Simulation summary

1. rhombohedral CoCu (space group #160), Au-for-Cu substitution (Au$_\text{Cu}$) (site 4 of 4), 25% Au doping: r2SCAN average DOS within approximately ±0.4 eV of the Fermi level 0.600 states/eV per atom, spin polarization ratio near the Fermi energy -54.84 %, total spin magnetic moment of the cell 7.37 μB, maximum site-projected spin moment 1.985 μB
2. rhombohedral SnS$_{2}$ (space group #166), Sc-for-Sn substitution (Sc$_\text{Sn}$) (site 2 of 2), sublattice concentration 1/12: MS0 theoretical largest eigenvalue gap in the neighborhood of the Fermi level 1.335 eV, theoretical HOMO-LUMO energy gap ΔE$_{HL}$ 0.000 eV; vs experiment: undoped SnS2 (P-3m1): band gap = 2.17 eV
3. Sc2NbSi2 (space group P4/mbm), (100) surface, 13.7 Å film: optPBE-vdW average DOS within approximately ±0.2 eV of the Fermi level 1.058 states/eV per atom
4. monoclinic Ga$_{3}$Al$_{2}$N$_{2}$P$_{3}$ (space group #8): PET-OMAD-S (machine-learned potential) lowest zone-centre optic mode frequency (negative when imaginary) 92.24 cm^-1
5. trigonal In$_{2}$GaAl$_{3}$P$_{6}$ (space group #156), neutral vacancy on the P sublattice (V$_\text{P}$) (site 1 of 6), calculated in a cell of 36 atoms: MGGAC (remark: doubtful) theoretical largest eigenvalue gap in the neighborhood of the Fermi level 0.973 eV
6. cubic CuBC$_{4}$N$_{4}$ (space group #215), Co-for-Cu substitution (Co$_\text{Cu}$), sublattice concentration 1/4: TASK total spin magnetic moment of the cell 2.007 μB, maximum site-projected spin moment 2.156 μB
7. monoclinic Pt$_{3}$AgCu$_{8}$ (space group #12): PET-OMat-S (machine-learned potential) shear modulus (VRH average) 53.22 GPa, E$_{VRH}$ 143.9 GPa, Poisson's ratio (Voigt–Reuss–Hill average) 0.352, polycrystalline longitudinal sound velocity 4.317 km/s, polycrystalline transverse sound velocity 2.065 km/s, Debye temperature from elastic wave velocities 291.7 K
8. TiW3 (space group Fm-3m), (110) surface, 6.7 Å film: mBEEF work function 4.81 eV